Computed values

A Mo atom (bonded to 1 O at 2.27 Å, 8 Mo at 2.61 to 3.21 Å and 1 Al at 2.78 Å; in the electrode's outer plane) in a stack of a-Al2O3 between molybdenum (110) contacts was studied in r2SCAN ΔSCF (remark: atoms' shifts narrowly missed their lab check; one small model of the interface; the stack has a lower, rebuilt form), where its BE(Mo 3d5/2) from the Fermi level after calibration against a single measured line equals 227.88 eV and its Mo 3d core-level shift relative to the mean binding energy inside the electrode equals -0.20 eV.